Calculated properties

With LAK, we obtain for interstitial O in a stack of orthorhombic Hf0.5Zr0.5O2 between TiN(111) electrodes (2.6 Å inside the electrode from interface 1, 6.3×10¹³ per cm²) (remark: one site in one model; only metastable here) a Bader effective charge of the O atom (negative = electrons gained) of -1.21 e. Calculations on interstitial oxygen in a monoclinic HfO2(001) stack between TiN(111) electrodes (3.5 Å inside the electrode from interface 1, 6.3×10¹³ per cm²) with DFT-PBEsol (remark: one site in one model; the defect moves or rebonds away from this site; only metastable here) yield a Bader effective charge of the O atom (negative = electrons gained) of -1.40 e.